DFT results

Within PBEsol, the band of the bend of SiH bonded to three Si (6 modes per cell) at the reacting site before the step Si-H* + Hf(NEtMe)4 → Si-Hf(NEtMe)3* + HNEtMe on 2×1-reconstructed (100) face of silicon with one hydrogen atom chemisorbed on every dimer atom (computational cell 1.2 nm² in area) (remark: not checked against measurements; rough, from few k-points) is found to have an IR band intensity per simulation cell (sum over both field directions parallel to the surface) of 1700 km/mol.

Within PBEsol, the band of the antisymmetric deformation of CH3 bonded to O (4 modes per cell) at the reacting site after the step O-H* + SiPh(OMe)3 → O-SiPh(OMe)2* + MeOH on amorphous SiO2 surface with 4.1 OH groups per nm² (computational cell 1.5 nm² in area) (remark: not checked against measurements; one small patch, and a learned potential made the glass; the product may have lower forms) is found to have an integrated IR absorption intensity per cell, polarised along the surface normal of 7.2 km/mol.

The band of the bend of OH bonded to two Hf (mixed with the Hf-O stretch of OH bonded to two Hf; the 4th highest in wavenumber of 5 such; one mode per cell) at the reacting site after the step O-H* + HfBr4 → O-HfBr3* + HBr on hydroxylated m-HfO2(-111) (2.3 terminal OH and 2.3 μ-OH per nm²) (computational cell 1.3 nm² in area) was studied in r2SCAN+rVV10 (remark: not checked against measurements; the product may have lower forms; less sure, as it couples to atoms that were held), where its integrated IR absorption intensity per cell, polarised along the surface normal equals 0.2 km/mol.

Within r2SCAN+rVV10, the band of the bend of NH bonded to two Si (the lower in wavenumber of 2 such; one mode per cell) at the reacting site before the step N-H* + SiMe2(NMe2)2 → N-SiMe2(NMe2)* + HNMe2 on β-Si3N4(0001) with 6.0 NH2 and 6.0 NH per nm² (1.5 nm² cell) (remark: not checked against measurements; less sure, as it couples to atoms that were held) is found to have an integrated IR absorption intensity per cell, polarised along the surface normal of 0.1 km/mol.

Within PBEsol, the band of the bend of OH bonded to two Al (the 3rd highest in wavenumber of 3 such; one mode per cell) at the reacting site after the step O-H* + SiMe3(NMe2) → O-SiMe3* + HNMe2 on surface-hydroxylated α-Al2O3(0001) with bridge-bonded OH at an areal density of 15.3 nm⁻² (computational cell 1.4 nm² in area) (remark: not checked against measurements; the product may have lower forms; less sure, as it couples to atoms that were held; rough, from few k-points) is found to have an IR band intensity per simulation cell (sum over both field directions parallel to the surface) of 62 km/mol.

Within rev-vdW-DF2, the band of the O-H stretch of hydrogen-bonded OH bonded to two Ga (the 3rd highest in wavenumber of 4 such; 2 modes per cell) on hydroxylated β-Ga2O3(010) bearing 5.8 terminal OH and 5.8 μ-OH per nm² (computational cell 1.4 nm² in area) (remark: not checked against measurements) is found to have an integrated IR absorption intensity per cell, polarised along the surface normal of 120 km/mol.

The band of the bend of GeH bonded to three Ge (2 modes per cell) at the reacting site before the step I* + H* → HI(g) (at facing atoms of two dimer rows (Ge-I and Ge-H)) on otherwise clean Ge(001)-(2×1) surface (computational cell 2.6 nm² in area) was studied in PBEsol (remark: not checked against measurements; rough, from few k-points), where its IR band intensity per simulation cell (sum over both field directions parallel to the surface) equals 1100 km/mol.